With DFT (LDA), we obtain for ZrMoS<sub>2</sub>Te<sub>2</sub> [P3m1, trigonal] a cell volume per atom of 22.3 A^3/atom.